First-principles data

The recoil ejection of In from the surface of bare (110)-oriented In₀.₅Ga₀.₅As surface (In bonded to 3 As atoms of the slab and 0.71 Å lower than the highest atom, initial velocity along the outward normal, 1.46 nm² supercell, T = 0 K) was studied in r2SCAN molecular dynamics (remark: not checked against measurements), where its threshold recoil energy equals 5.84 eV and its ratio of the threshold recoil energy to the frozen-atom removal energy equals 1.10.
Within DD-RSH-CAM, Re on Cd's site in zinc-blende CdTe [F-43m] is found to have a zero phonon line (hole capture at charge 0) of 0.74 eV, a relaxation energy (hole capture at charge 0) of 0.28 eV, a classical barrier to nonradiative capture (hole capture at charge 0) of 0.20 eV and an emission peak if radiative (hole capture at charge 0) of 0.47 eV.
Within r2SCAN + one-dimensional multiphonon theory with HSE06 coupling, the nitrogen-vacancy pair (N_O–V_Zn) in B4 zinc oxide (spin magnetic moments of 1 and 2 μB in charge states 0 and -1, respectively, metastable in charge state 0) (remark: one charge is never the lowest (negative U); may be a broken-symmetry spin state; near or past the s-wave limit, so it only shows fast capture; such values missed their lab check badly, and real capture can be far faster) is found to have a direct multiphonon capture cross-section at 300 K (hole capture at charge -1) of 1.7e-13 cm².
The etch step (*C)2(*CH)CH + Cl(g) → (*C)2(*CH)C• + HCl(g) (Cl• taking H) on diamond(100)(2×1) with each dimer atom capped by one H (1.01 nm² supercell) was studied in HSE06-D3(BJ)//r2SCAN+rVV10 with a CCSD(T) cluster correction (remark: not checked against measurements; the gas has taken charge in one state, which semilocal DFT tends to put too low; without the halogen atom's spin-orbit coupling), where its adsorption energy before reaction (negative if bound) equals -0.42 eV.